AlMe2Cl adsorbed on β-Si3N4(0001) with 6.0 F and 6.0 NH per nm² (associative (non-dissociative) adsorption at 0.67 nm⁻²) was studied in RPBE-D3//r2SCAN+rVV10 (remark: not checked against measurements; counts from the monomer, though the vapour can be largely dimers), where its adsorption energy (negative if bound) equals -0.72 eV. Within scalar-relativistic Hartree-Fock, an isolated pair of neutral Rh and Au atoms (lowest electronic state found, classical scattering by the repulsive part of the potential, by centre-of-mass energy) (remark: not checked against measurements) is found to have a momentum-transfer cross section (at 100 eV) of 5.40 Å², a momentum-transfer cross section (at 300 eV) of 3.50 Å², a momentum-transfer cross section (at 1000 eV) of 2.06 Å² and a momentum-transfer cross section (at 3000 eV) of 1.17 Å². WCl5 adsorbed on bare Cu(111) surface (at a gas pressure of 10 Pa, in a 0.88 nm² simulation cell) was studied in transition-state theory on r2SCAN+rVV10, where its log10 of the equilibrium fractional coverage by the intact molecule, ignoring reactions (250 °C) equals 0.0. Within r2SCAN+rVV10, the etch step (*O)(*Si)(*SiF)SiF + F(g) → (*Si)(*SiF)SiF2 + *O• (F• breaking the Si-O back bond, from the Si side; O inserted in one of its back bonds) on (2×1) Si(100) with F on every dimer atom, one each (lateral cell area of 1.18 nm²) (remark: other bonds change too) is found to have a zero-point correction to the reaction energy (from the separated reactants to the product) of 0.02 eV. Within one-shot HSE06 on r2SCAN+rVV10 orbitals and geometries, the 5-cation-layer brookite TiO2(111) slab in vacuum (Miller indices referred to a 9.2 × 5.4 × 5.1 Å cell, clean surface) (remark: not checked against measurements; these methods wrongly put other TiO2 phases below rutile) is found to have an energy relative to the bulk rutile (P42/mnm) phase of 157.6 meV per cation and an energy of the crystal that it was cut from relative to the bulk rutile (P42/mnm) phase of -42.7 meV per cation. Within PBEsol, the band of the antisymmetric B-Cl stretch of Cl bonded to B and Ru (mixed with the Ru-B stretch of B bonded to two Cl and three Ru; one mode per cell) at the reacting site after the step BCl3 → BCl2* + Cl* on bare Ru(0001) surface (lateral cell size 1.0 nm²) (remark: not checked against measurements; the product may have lower forms) is found to have an infrared intensity (per cell, field normal to the surface) of 0.0 km/mol. Within ωB97M(2) with measured sublimation enthalpies and rev-vdW-DF2's formation energy of the solid, the reaction Co(iPr-dad)2(g) + 2 SiH4(g) → CoSi2(s) + 2 CH3CN(g) + 6 C2H2(g) + 8 H2(g) + 2 NH3(g) (iPr-dad: 1,4-diisopropyl-1,4-diazabutadiene) (remark: the same calculation in ωB97M-V missed its lab check) is found to have a reaction enthalpy at 298 K of 13.70 eV. Ta in place of one Ti atom 1.3 Å below the Al-terminated γ-TiAl(110) surface (indices of the four-atom cell) was studied in rev-vdW-DF2 (remark: this method missed its lab check on pure metals), where its substitution energy (Ta taken from solid Ta, Ti returned to solid Ti) equals 0.41 eV and its segregation energy (from the like site 4.2 Å deep, negative if this site is favored) equals 0.09 eV.